DFT results

pristine tungsten (100) surface, one impact of a neutral 15 eV He atom, incident along the normal, on a line that passes 1.45 Å from W at the top and 1.35 Å from W 1.5 Å below the top, slab at 0 K, at the moment of the greatest force on the projectile
functional: PBEsol on r2SCAN geometries
remark: not checked against measurements; one trajectory, not a mean
PE vs. resting slab + distant projectile: 12.33 eV

bare monoclinic HfO2(-111), one impact of a neutral 25 eV Ar atom, incident along the normal, on a line that passes 0.80 Å from O 1.2 Å below the top and 1.59 Å from Hf 1.2 Å below the top, slab at 0 K, at the moment of the greatest force on the projectile
functional: RPBE on r2SCAN geometries
remark: not checked against measurements; one trajectory, not a mean
PE vs. resting slab + distant projectile: 13.90 eV

pristine molybdenum (110) surface, one impact of a neutral 25 eV Ar atom, incident along the normal, on a line that passes 1.56 Å from Mo at the top and 1.68 Å from Mo at the top, slab at 0 K, at the moment of the greatest force on the projectile
functional: RPBE on r2SCAN geometries
remark: not checked against measurements; one trajectory, not a mean
PE vs. resting slab + distant projectile: 14.94 eV

pristine platinum (111) surface, one impact of a neutral 6.8 eV Xe atom, at peak projectile force in an impact at 45° to the surface normal on a slab at 0 K, incoming line at perpendicular distances of 1.53 and 1.54 Å from two uppermost Pt atoms
functional: RPBE on r2SCAN geometries
remark: not checked against measurements; one trajectory, not a mean
PE vs. resting slab + distant projectile: 3.25 eV

bromine-terminated silicon (100) in the 2×1 reconstruction (one Br at each end of every dimer), one impact of a neutral 15 eV Ar atom, incident along the normal, aimed at a point 0.1 Å from the highest atom, which is Br, on a line that passes 0.10 Å from Br 2.1 Å above the top and 0.70 Å from Si at the top, slab at 0 K, at the moment of the greatest force on the projectile
functional: PBEsol on r2SCAN geometries
remark: not checked against measurements; one trajectory, not a mean
PE vs. resting slab + distant projectile: 10.10 eV

(0001) graphite surface, one impact of a neutral 42 eV Ar atom, incident along the normal, on a line that passes 0.08 Å from C at the top and 1.36 Å from C at the top, slab at 0 K, at the moment of the greatest force on the projectile
functional: RPBE on r2SCAN geometries
remark: not checked against measurements; one trajectory, not a mean
PE vs. resting slab + distant projectile: 20.57 eV

pristine copper (111) surface, one impact of a neutral 15 eV Ar atom, normal incidence, aimed 0.1 Å from the topmost Cu atom, impact parameters 0.10 Å to top-layer Cu and 1.36 Å to Cu lying 2.1 Å below the top, slab temperature 0 K, at maximum force on the projectile
functional: r2SCAN+rVV10 on r2SCAN geometries
remark: not checked against measurements; one trajectory, not a mean
PE vs. resting slab + distant projectile: 9.85 eV

Cl:Si0.5Ge0.5(100)-2×1 with one terminal Cl on each of the two atoms of every dimer, one impact of a neutral 50 eV Ar atom, incident along the normal, aimed at a point 0.1 Å from the middle of the widest gap between the top atoms, on a line that passes 1.85 Å from Ge 1.2 Å below the top and 0.23 Å from Ge 2.5 Å below the top, slab at 0 K, at the moment of the greatest force on the projectile
functional: HSE06 on r2SCAN geometries
remark: not checked against measurements; one trajectory, not a mean
PE vs. resting slab + distant projectile: 34.41 eV